DFT results

r2SCAN ΔSCF on r2SCAN+rVV10 geometries predicts that a surface Rh atom (bonded to 9 Rh, and to Br of the adsorbate; level with the adsorbate-free surface's top heavy atom; one of 6 alike) beside reacted Br2 (split into 2 × Br (on Rh)) on pristine Rh(111) (adsorbate coverage of 1.01 per nm²) (remark: other products may be lower) has a BE(Rh 3d5/2) relative to the Fermi edge with single-line experimental calibration of 306.88 eV, a ΔBE(Rh 3d5/2) vs. the substrate peak of -0.34 eV, an initial-state contribution to the Rh 3d5/2 core-level shift relative to the substrate peak of -0.40 eV and a ΔBE_final(Rh 3d5/2) vs. substrate peak of 0.06 eV.